compound & symmetry & system & functional & result \\
\hline
La1 Mn1 O6 Rh1 Sr1 & R3 & couplings: orders-hse06, transition: Curie, tesla: 5 & classical Monte Carlo in a field (on HSE06's couplings and r2SCAN+U's moments) & maximum magnetocaloric entropy change per unit mass at 5 T 3.5 J/(kg K); peak isothermal entropy change per unit volume in a 5 T field 24 mJ/(cm³ K) \\
Y3MgSn2 & Pmn21 & - & r²SCAN & formation energy -0.67 eV atom⁻¹ \\